Simulation summary

According to EAM (force field), Pd2Cu3 [#166] (remark: without LO-TO splitting) has a highest phonon wavenumber at q = 0 (without LO–TO splitting) of 248 cm-1.
According to PBEsol, a N-for-C substitution (N_{C}) in zinc-blende TiC (1 of 16 replaced) has a cell parameter a of 4.679 Å, an average bond length at the dopant site (4 nearest neighbors) of 2.000 Å and a relative change in volume per atom of -0.711 %.
At the PET-OMat-S (machine-learned potential) level, Pt2GeSi(100) [#31] (7.2 Å thick layer) shows a surface energy of 1.2 J m-2.
At the PBE level, a Si-for-Sb substitution (Si_{Sb}) (3-fold site) in a sheet of Bi2Sb2SeTe2S3 (x_Si = 25%) shows an ionisation energy of 5.0 eV.